Computed values

Q: What does DFT (r2SCAN) give for FeNi4Zn3 in P4/mmm, no. 123?
A: The energy change from FM to the most stable non-FM ordering is -52 meV per magnetic atom.